First-principles data

When wurtzite GeSi (P63mc) is calculated with HSE06+D3, the calculated E_g^dir is 1.17 eV, the mass per unit volume is 4.04 g/cm^3 and the formation energy ΔE_cp relative to the most competing phases is 31 meV per atom.

When Li2SbAs (P21/c) is calculated with HSE06, the calculated E_g^dir is 1.25 eV and the calculated energy gap including spin-orbit interaction is 0.65 eV.

When orthorhombic BaCa6O7 (Immm) is calculated with HSE06, the calculated E_g^dir is 3.81 eV, the mass per unit volume is 3.90 g/cm^3 and the formation energy ΔE_cp relative to the most competing phases is 64 meV per atom.

When trigonal NaLi2LaAs2 (P-3m1) is calculated with r2SCAN, the calculated E_g^dir is 1.44 eV.